First-principles data

Calculations on the aqueous conversion of [Ni(C6H5O7)(OH)(H2O)2]²⁻ (octahedral, triplet, ligand bound by 1 alcohol OH and 2 carboxyl O, protonated at coordinated alcohol O) to [Ni(C6H5O7)(OH)(H2O)3]²⁻ (octahedral, triplet, ligand bound by 1 alcohol OH and 1 carboxyl O, protonated at coordinated alcohol O) (balanced by liquid water; ligand, in any protonation state: citrate) with ωB97M-V/SMD//B3LYP-D4 with no outer waters (remark: not checked against measurements) yield a ΔG° at 25 °C of 35.1 kJ/mol.
With ωB97M-V/SMD//B3LYP-D4 with no outer waters, we obtain for the aqueous conversion of [As(H2PO4)(OH)2] (trigonal pyramidal, singlet, ligand bound by 1 phosphoryl O, protonated at phosphoryl O ×2) to [As(H2PO4)(OH)2(H2O)] (seesaw, singlet, ligand bound by 1 phosphoryl O, protonated at phosphoryl O ×2) (balanced by liquid water; ligand, in any protonation state: phosphate) (remark: not checked against measurements) a ΔG° at 25 °C of 15.6 kJ/mol.
With ωB97M-V/SMD//B3LYP-D4 with no outer waters, we obtain for the aqueous conversion of [Hf(C2O4)(OH)3(H2O)]⁻ (distorted octahedral, singlet, ligand bound by 2 carboxyl O) to [Hf(C2O4)(OH)3]⁻ (trigonal bipyramidal, singlet, ligand bound by 2 carboxyl O) (balanced by liquid water; ligand, in any protonation state: oxalate) (remark: not checked against measurements) a ΔG° at 25 °C of 21.5 kJ/mol.
With PBE0-D3(BJ)/SMD//B3LYP-D4 with no outer waters, we obtain for the aqueous conversion of [Al(C3H7NO2)(OH)(H2O)4]²⁺ (octahedral, singlet, ligand bound by 1 carboxyl O, protonated at amine N) to [Al(C3H6NO2)(H2O)4]²⁺ (octahedral, singlet, ligand bound by 1 amine N and 1 carboxyl O) (balanced by liquid water; ligand, in any protonation state: L-alaninate) (remark: not checked against measurements) a ΔG° at 25 °C of -3.8 kJ/mol.